Simulation summary

[HISS] C on O's site with added F near the interface of amorphous SiO2 on amorphous InGaZnO4, 1.7 Å into the amorphous InGaZnO4 from interface 1 (remark: one site in one model; one charge is only metastable; the passivant doesn't stay bonded at the defect; includes a wider rearrangement of the stack; an unsure charge correction; the same calculation in HSE06 missed its lab check): thermodynamic charge-state transition energy (+5/+4) measured from the valence band top of amorphous InGaZnO4 = 4.98 eV, thermodynamic charge-state transition energy (+3/+2) measured from the valence band top of amorphous InGaZnO4 = 5.20 eV